PBEsol on r2SCAN+rVV10 geometries gives a Pca2_1 HfO₂ (100) slab in vacuum (6 cation layers) (polar axis c, 1×2 cell, bare, doped with 2 Y for Hf and 1 O vacancy per 51 Å² cell, dopants in the middle layers) (remark: not checked against measurements; the doped film is only metastable) a solution energy (taking up bixbyite Y2O3 and giving off monoclinic HfO2) of 0.634 eV per Y and a magnitude of the change on doping in the vacuum-level step of 0.38 eV.
PBEsol on r2SCAN+rVV10 geometries predicts that a free-standing (100) film of 6 cation layers cut from polar orthorhombic (Pca21) Hf0.5Zr0.5O2 (polar axis c, Hf and Zr in alternate planes, 1×2 cell, bare, doped with 2 Y for Hf and 1 O vacancy per 51 Å² cell, dopants in the middle layers) (remark: not checked against measurements; the doped film is only metastable) has a solution energy (taking up bixbyite Y2O3 and giving off monoclinic HfO2) of 0.515 eV per Y.
PBEsol on r2SCAN+rVV10 geometries predicts that a free-standing (100) film of 6 cation layers cut from polar orthorhombic (Pca21) ZrO2 (polar axis c, 1×2 cell, bare, doped with 2 Y for Zr and 1 O vacancy per 51 Å² cell, dopants in the middle layers) (remark: not checked against measurements; the doped film is only metastable) has a solution energy (taking up bixbyite Y2O3 and giving off monoclinic ZrO2) of 0.531 eV per Y and a magnitude of the change on doping in the vacuum-level step of 0.30 eV.